orthorhombic Mg5SSe4 (Immm, no. 71) / sX-LDA / theoretical energy band gap 2.12 eV
monoclinic AlCu(0 1 0) surface (P2_1/m, no. 11), 11.9 Å thick film / HSE12 / theoretical energy band gap 0.00 eV; vs measured: bulk AlCu (body-centered orthorhombic): band gap 0 eV (metallic, no gap)